DFT results

Task: estimate the r2SCAN result for a molybdenum-on-titanium substitution (Mo$_{Ti}$) in Ti$_3$Zr$_3$Ge$_2$P (space group P$\bar{6}$2m) (1-in-9 replacement).
Answer: a 6.975 angstrom, lattice parameter c 3.730 angstrom, ⟨d$_{NN}$⟩ (dopant site, 12-fold coordination) 2.890 angstrom and change in average atomic volume -0.386 %

Task: estimate the r2SCAN result for Rh$_3$La$_2$Ge (space group P6$_3$/mmc).
Answer: a 5.681 angstrom and lattice parameter c 8.162 angstrom

Q: What does r2SCAN give for a chlorine-on-selenium substitution (Cl$_{Se}$) in zinc indium selenide (ZnIn$_2$Se$_4$) (space group P$\bar{4}$2m) (1-in-16 replacement)?
A: The a is 5.878 angstrom, the lattice parameter c is 5.645 angstrom, the ⟨d$_{NN}$⟩ (dopant site, 3-fold coordination) is 2.653 angstrom and the change in average atomic volume is 1.649 %.

Task: estimate the r2SCAN result for Ga$_5$ZnY (space group P4/mmm).
Answer: a 4.412 angstrom and lattice parameter c 6.780 angstrom

Q: What does r2SCAN give for a lead-on-bismuth substitution (Pb$_{Bi}$) in bismuth oxytelluride (Bi$_2$O$_2$Te) (space group I4/mmm) (1-in-10 replacement)?
A: The a is 3.985 angstrom, the lattice parameter c is 13.11 angstrom, the ⟨d$_{NN}$⟩ (dopant site, 4-fold coordination) is 2.512 angstrom and the change in average atomic volume is 2.296 %.

Q: What does r2SCAN+D3(BJ) give for Mo$_3$NbS$_4$Se$_4$ (space group P$\bar{6}$m2)?
A: The a is 3.272 angstrom and the lattice parameter c is 25.18 angstrom.

Task: estimate the r2SCAN result for a palladium-on-lithium substitution (Pd$_{Li}$) (site 3 of 4) in CuLi$_4$Cl$_5$ (space group R3m) (1-in-16 replacement).
Answer: a 3.878 angstrom, lattice parameter c 46.90 angstrom, ⟨d$_{NN}$⟩ (dopant site, 4-fold coordination) 2.556 angstrom and change in average atomic volume 0.088 %

Q: What does r2SCAN give for Al$_7$Ag (space group R$\bar{3}$m)?
A: The a is 2.848 angstrom, the lattice parameter c is 54.97 angstrom, the ρ is 3.829 g/cm^3, the average nearest-neighbor distance ⟨d$_{NN}$⟩ is 2.818 angstrom and the shortest interatomic distance is 2.817 angstrom.

Task: estimate the PBEsol result for a bismuth-on-barium substitution (Bi$_{Ba}$) in tetragonal barium tungstate (1-in-4 replacement).
Answer: a 5.614 angstrom, lattice parameter c 12.29 angstrom, ⟨d$_{NN}$⟩ (dopant site, 8-fold coordination) 2.675 angstrom and change in average atomic volume -1.905 %

Q: What does r2SCAN+D3(BJ) give for a niobium-on-germanium substitution (Nb$_{Ge}$) in Bi$_2$Ge$_3$O$_9$ (space group P6$_3$/m) (1-in-6 replacement)?
A: The a is 7.077 angstrom, the lattice parameter c is 9.955 angstrom, the ⟨d$_{NN}$⟩ (dopant site, 4-fold coordination) is 1.866 angstrom and the change in average atomic volume is 3.986 %.

Q: What does r2SCAN give for an indium-on-tin substitution (In$_{Sn}$) in orthorhombic strontium stannate (space group Pnma) (dopant: In, 25%)?
A: The a is 5.771 angstrom, the unit cell dimension b is 8.144 angstrom, the lattice parameter c is 5.762 angstrom, the ⟨d$_{NN}$⟩ (dopant site, 6-fold coordination) is 2.136 angstrom and the change in average atomic volume is 2.141 %.

Q: What does PBEsol give for Y$_6$Sb$_2$As$_3$Te (space group P$\bar{1}$)?
A: The a is 4.171 angstrom, the unit cell dimension b is 8.425 angstrom and the lattice parameter c is 9.390 angstrom.